DFT results

| Formula | Space group | System | Method | Calculated bandgap [eV] |
|---|---|---|---|---|
| Cs$_{4}$Pb$_{4}$I$_{3}$Cl$_{9}$ | Pm, monoclinic | ε$_{biax}$ = +3% in the (100) plane, all other strains zero | PBEsol | 2.5 |